DFT results

Ga2InP2Sb (Imm2, no. 44); HSE06; computed band gap 0.81 eV
SiGe (C2/c); HSE06; computed band gap 1.06 eV [experiment: Si0.5Ge0.5 (alloy, amorphous): optical gap 1.43 eV (film, hydrogenated a-Si,Ge:H, about 50 at.% Ge, magnetron sputtered, Tauc plot)]